an isolated pair of neutral Ti and Sr atoms, lowest electronic state found, relative to the separate atoms / scalar-relativistic PBE0 (remark: not checked against measurements) / V(r = 0.6 Å): 836.1 eV / V(r = 0.7 Å): 511.6 eV / V(r = 0.8 Å): 319.0 eV / V(r = 0.9 Å): 200.2 eV / V(r = 1 Å): 129.5 eV / V(r = 1.1 Å): 84.90 eV
a-SiO2 (4.1 OH/nm²), reaction O-[C5H13O2Si]* + Mo(NtBu)2(NMe2)2 → O-Mo(NtBu)2(NMe2)* + [C5H13O2Si]NMe2 (Mo(NtBu)2(NMe2)2 = bis(tert-butylimido)bis(dimethylamido)molybdenum) at a full inhibitor layer of trimethoxy(propyl)silane (bound by Si(nPr)(OMe)3 + H* → SiC5H13O2* + CH4O; 2.8 per nm²), less one molecule per cell,, 1.45 nm² supercell / HSE06-D3(BJ)//r2SCAN+rVV10 (remark: not checked against measurements; one patch of a glass that a learned potential made; the slab has a lower form) / ΔEr for forming the adsorbed products from the non-interacting reactants: 1.14 eV
α-N4Si3 in #159, In substitutional on Si, Wyckoff 6c, CN = 4 (N), d_avg = 1.74 Å / DD-RSH-CAM / r_min(In–N), charge state q = +1: 2.04 Å / off-centre displacement of the In atom at charge +1: 1.58 Å / r_min(In–N), charge state q = 0: 1.97 Å / off-centre displacement of the In atom at charge 0: 0.22 Å / r_min(In–N), charge state q = -1: 1.99 Å / off-centre displacement of the In atom at charge -1: 0.11 Å
short-circuited Rh/PbTiO3/Rh heterostructure (tetragonal P4mm film, all layers (001)-oriented), 17 cation planes thick, ending in PbO, fcc Rh strained to fit the film, abrupt single-domain model, planes counted from the interface that the polarization points away from / r2SCAN+rVV10 (remark: not checked against measurements) / average cation Bader charge in cation layer 7: 1.43 e / average cation Bader charge in cation layer 8: 2.29 e / average cation Bader charge in cation layer 9: 1.43 e / average cation Bader charge in cation layer 10: 2.29 e / average cation Bader charge in cation layer 11: 1.43 e / average cation Bader charge in cation layer 12: 2.29 e
In-Ga-Zn oxide (amorphous, 1:2:1 metal atomic ratio), O atom (bonded to 2 Ga and 1 Zn; to 3 Ga and 1 Zn without the defect; 3.04 Å from the defect) at interstitial H (charge +1; as a hydroxyl; nearest metals Ga at 2.3 Å, Zn at 2.4 Å, Ga at 2.5 Å, Zn at 2.7 Å and Ga at 2.9 Å) / r²SCAN (remark: not checked against measurements; a learned potential made the glass; without the cell's charged background, about 0.2 eV higher per unit of positive charge; with the core hole its sign may differ) / initial-state O 1s core-level binding energy shift relative to the O average in the defect-free film: -0.48 eV / initial-state O 1s core-level binding energy shift relative to the same atom in the defect-free structure: 0.07 eV
MoP in #187, Co substitutional on P / r²SCAN (remark: not checked against measurements) / defect formation energy of dissolved Co, chemical potentials fixed by bulk Co and bulk P: 3.24 eV
O vacancy near the SiO2/strained-Si0.5Ge0.5(001) interface, strain set by Si, a-SiO2 side, 4.5 Å from interface 2, site with 2 Si nearest neighbors / HISS (remark: one site in one model; not converged with the cell's size; the same calculation in HSE06 missed its lab check) / disproportionation energy U_eff for 2 D^q → D^(q+1) + D^(q−1), q = +1: -1.85 eV
monoclinic HfO2 in #14, Sn substitutional on Hf, charge -2, atom: Sn with 7 O at 2.14 to 2.60 Å, part of the defect / r²SCAN / QTAIM atomic charge of Sn in the ground state: 1.53 e
an extra Ru atom in amorphous La2Si2O7, Fermi level at mid-gap / r2SCAN+rVV10 on r2SCAN geometries (remark: not checked against measurements; a learned potential made the glass) / thermodynamically stable charge state: 2 e
single K adatom on suspended graphene with a Stone–Wales (55-77) defect, as adsorbed / r2SCAN+rVV10 / electrons lost by K according to Bader charge analysis: 0.90 e / closest K–C distance: 2.80 Å
interstitial hydrogen in low-density amorphous InGaZnO4 (4.75 g/cm³), in charge state +1, bonded as H–O(Zn)2(In) with O–Zn 2.09, 2.11 Å and O–In 2.26 Å, next O 2.14 Å from H / r²SCAN (remark: a learned potential made the glass; this method's wavenumbers just missed their lab check) / O-H stretching mode frequency (harmonic): 3601 cm⁻¹ / r(O–H): 0.975 Å / net charge on H by Bader partitioning: 0.60 e
Si(111):H, one H on each top Si atom, after substituting Br for 5.2 H per nm², removal of one surface atom as SiBr4(g), 1.15 nm² surface cell / RPBE//r2SCAN+rVV10 (remark: not checked against measurements; an upper bound) / ΔE_rem (minimum over sites found, any ligands supplied by the surface): 5.06 eV
wurtzite OZn in #186, Mg substitutional on Zn, uncharged / HSE / smallest eigenvalue of the on-site force-constant matrix of Mg: 12.6 eV/Å² / Mg self-force constant in the principal direction of intermediate stiffness: 13.8 eV/Å² / on-site IFC of Mg (stiffest axis): 13.8 eV/Å²
clean Rh(111), reaction Ni(CO)4 → Ni(CO)3* + CO* (dissociative adsorption), 0.99 nm² surface cell / RPBE//r2SCAN+rVV10 (remark: not checked against measurements; its electronic state is in doubt; r2SCAN+rVV10's magnetism here may be an artefact) / E_ads of the unreacted molecule (negative = bound): -1.88 eV / reaction energy from separated reactants to product: -2.17 eV
the reaction RuCl4(g) + 2/3 Al(CH3)3(g) → Ru(s) + 2/3 AlCl3(g) + 2 CH3Cl(g) / RPBE//rev-vdW-DF2 (remark: this method missed its lab check, putting depositions too far uphill) / electronic contribution to the reaction energy: -3.18 eV / ΔrG at 200 °C, pi = 1 bar for every gas: -3.52 eV / ΔrG at 300 °C, pi = 1 bar for every gas: -3.60 eV / ΔrG at 400 °C, pi = 1 bar for every gas: -3.67 eV
solid Al2(C6H12NO)2(Me)4 (C6H12NO has SMILES CC([O-])=NC(C)(C)C), molecular crystal, space group C2 / rev-vdW-DF2 (remark: this method missed its lab check on differences between like compounds; melting and decomposition are ignored; this method overstates metal-organics' vapor pressures, on average over tenfold; this functional's sublimation energies depend on the pseudopotentials) / decadic logarithm of the saturation pressure p_sat in Pa at 25 °C: -0.3 / decadic logarithm of the saturation pressure p_sat in Pa at 75 °C: 2.1 / decadic logarithm of the saturation pressure p_sat in Pa at 125 °C: 3.9 / temperature for a sublimation pressure of 1 Torr: 349 K
Ge in #227, Ti_Ge at the ISF on the (111) plane, charge state 0, relative to its bulk site / PBEsol on rescaled r2SCAN geometries (VASP) (remark: not checked against measurements) / site energy ΔE in a hexagonal (ABA) stacking environment, 0.4 Å from the central plane of the planar defect: -0.201 eV / site energy ΔE in a hexagonal (ABA) stacking environment, 2.9 Å from the central plane of the planar defect: -0.150 eV
anatase TiO2 co-doped with 4 Al and 4 Sb on Ti sites per 8 formula units, lowest-energy configuration found, relaxed to zero stress, space group P2/c, parent anatase axes with a ≤ b / GGA-PBEsol (remark: the same calculation in r2SCAN+rVV10 missed its lab check) / a-axis soft-mode frequency: 303 cm⁻¹ / polar soft-mode frequency ωSM along b: 303 cm⁻¹ / frequency of the soft mode polarized along c: 237 cm⁻¹ / soft-mode share of the a-axis lattice permittivity: 0.18 / relative contribution of the soft mode to the lattice dielectric constant along b: 0.18 / ratio of the soft-mode dielectric strength to the ionic permittivity along c: 0.11
the gas-phase abstraction MoBr4 + H → MoBr3 + HBr / r2SCAN-D4//ωB97X-D3(BJ) (remark: the same calculation in ωB97M-V missed its lab check on transition metals' reaction enthalpies) / 298 K reaction enthalpy: -64.6 kJ mol⁻¹
N5Ta3 in #63, As substitutional on Ta, 8f position, 6-fold N coordination at mean distance 2.09 Å, chemical potentials vs the elements: As 0 eV, Ta -1.68 eV / r2SCAN with HSE06 band edges (remark: a lower state may be missing; not checked against measurements) / defect formation energy at the valence band maximum (q = +4): 1.55 eV / defect formation energy at the valence band maximum (q = 0): 4.28 eV / defect formation energy at the valence band maximum (q = -2): 7.87 eV / defect formation enthalpy with the Fermi energy at midgap: 4.28 eV
the intermediate in the aqueous cleavage of the Si-Br bond of SiH3-Br by water, 3 further explicit waters, in pure water, associative path; at this point: adduct / B3LYP-D4/C-PCM / Si–Br(leaving group) distance: 2.684 Å / Si-O bond length (entering group): 1.855 Å / ∠(new bond, bond to LG): 177 deg
gas-phase dissociative electron attachment e⁻ + SiPhCl3 → SiPhCl2⁻ + Cl / B2GP-PLYP-D3(BJ)//ωB97X-D3(BJ) (remark: not checked against measurements) / Eth (thermochemical, 0 K): 2.39 eV
4H-CSi, F-F pair (F_i–F_i), 4H polytype, charge -1, spin 1/2, about Cs symmetry, nucleus: Si with 4 C at 1.81 to 1.90 Å, 1.81 Å from the atom with the most spin, mean of 2 alike / r2SCAN on HSE06 geometries (remark: this charge is never the stable one) / local spin population from Voronoi analysis: 0.005 electrons
the reaction H2* → 2 H* on Ir(111) precovered with 1.9 CH2CHCH2 per nm², 1.03 nm² cell / harmonic transition-state theory on optB88-vdW//rev-vdW-DF2 (remark: the same calculation in rev-vdW-DF2 missed its lab check on clean surfaces' barriers; the saddle is mainly another motion than the bond's breaking) / log₁₀ of the forward rate constant kf (s⁻¹) at 200 °C: 10.2 / log₁₀ of the forward rate constant kf (s⁻¹) at 300 °C: 10.5 / log₁₀ of the forward rate constant kf (s⁻¹) at 400 °C: 10.7 / log10(k_rev/s⁻¹) at 300 °C, per site at unit coverages: 6.0 / log10 of the reactive uptake coefficient at 300 °C, excluding site blocking by the layer: -1.7